crystal; symmetry; method; remark; enthalpy of formation [eV/atom]
tetragonal AuBaSiGe2; I4mm, #107; HSE; -; -0.4
monoclinic Ca5P8; C2/m, #12; rev-vdW-DF2; doubtful: it includes the strain energy of another functional's geometry; -1.0